Computed values

RuV, (110)-oriented film, approximately 8 Å thick, with Cu on the outermost Ru sites by PBEsol+DMFT -> highest long-lived on-site d-electron moment in the paramagnetic (PM) phase 2.089 Bohr magnetons, largest instantaneous d-shell moment m_inst 2.697 Bohr magnetons